phenacite-type Ge3N4(0001) surface, thickness t = 7.7 Å by GGA-PBEsol => electron affinity χ 5.14 eV